First-principles data

| Compound | Theory | Remark | 0 K thermochemical threshold energy [eV] |
|---|---|---|---|
| the gas-phase dissociative ionization e⁻ + Ge(OMe)3 → Ge(OMe)2⁺ (rearranged) + OCH3 + 2 e⁻ | r2SCAN-D4//ωB97X-D3(BJ) | not checked against measurements | 10.33 |